Q: What does r²SCAN give for a H substitutional on O (HO) in BiLa2O2 [I4/mmm] (site fraction 1/10)?
A: The a-axis lattice constant is 4.082 angstrom, the c is 13.98 angstrom, the avg. dopant–NN distance (4 neighbors) is 2.483 angstrom and the volumetric strain based on volume per atom is -1.551 %.

Task: estimate the HSE06 result for KMnSbI6 [P312].
Answer: a-axis lattice constant 7.669 angstrom, c 7.847 angstrom, mass density 4.060 g/cm^3, mean NN distance 3.008 angstrom and minimum interatomic distance 2.923 angstrom

Task: estimate the PBEsol result for a Ga substitutional on Sn (GaSn) (next to 2 Au, 3 Cu and 6 U) in Sn2AuCuU2 [P-6m2] (Ga doping level: 16.7%).
Answer: a-axis lattice constant 4.863 angstrom, c 5.805 angstrom, avg. dopant–NN distance (11 neighbors) 2.923 angstrom and volumetric strain based on volume per atom -1.679 %

Q: What does r²SCAN give for GaBa5 [P4/mmm]?
A: The a-axis lattice constant is 4.226 angstrom, the c is 18.36 angstrom, the mass density is 3.831 g/cm^3, the mean NN distance is 3.875 angstrom and the minimum interatomic distance is 3.523 angstrom.

Task: estimate the r²SCAN result for NiCr2B2 [Immm].
Answer: a-axis lattice constant 3.027 angstrom, b 4.349 angstrom, c 6.584 angstrom, mass density 7.061 g/cm^3, mean NN distance 1.964 angstrom and minimum interatomic distance 1.733 angstrom

Q: What does r²SCAN give for a Sc substitutional on Zr (ScZr) in Cu2NbZrSi4 [P4mm] (site fraction 1/4)?
A: The a-axis lattice constant is 3.623 angstrom, the c is 8.959 angstrom, the avg. dopant–NN distance (12 neighbors) is 2.853 angstrom and the volumetric strain based on volume per atom is 0.028 %.

Q: What does r²SCAN give for TaNb2P3 [Cm]?
A: The a-axis lattice constant is 34.53 angstrom, the b is 3.332 angstrom and the c is 3.332 angstrom.

Task: estimate the PBEsol result for a Pt substitutional on Ni (PtNi) in NiCoFe [Imm2] (site fraction 1/9).
Answer: a-axis lattice constant 2.462 angstrom, b 3.536 angstrom, c 7.513 angstrom, avg. dopant–NN distance (12 neighbors) 2.533 angstrom and volumetric strain based on volume per atom 1.998 %

Q: What does r²SCAN+rVV10 give for a Si substitutional on Sn (SiSn) in 1T-SnS2 (Si doping level: 11.1%)?
A: The a-axis lattice constant is 3.621 angstrom, the c is 5.961 angstrom, the avg. dopant–NN distance (6 neighbors) is 2.365 angstrom and the volumetric strain based on volume per atom is -2.224 %.

Q: What does PBEsol give for a (10-10) film of Mn2Ge (ca. 14 Å thick)?
A: The a-axis lattice constant is 4.110 angstrom, the b is 4.976 angstrom, the mean NN distance is 2.422 angstrom and the z_max − z_min of the atomic positions is 13.38 angstrom.

Q: What does PBEsol give for an Ir substitutional on Pt (IrPt) (site 2 of 4) in Sn2Pt9Sb [P4/mmm] (site fraction 1/18)?
A: The a-axis lattice constant is 4.020 angstrom, the c is 11.98 angstrom, the avg. dopant–NN distance (12 neighbors) is 2.818 angstrom and the volumetric strain based on volume per atom is -0.341 %.

Task: estimate the r²SCAN result for Cr4TaSc [F-43m].
Answer: a-axis lattice constant 6.959 angstrom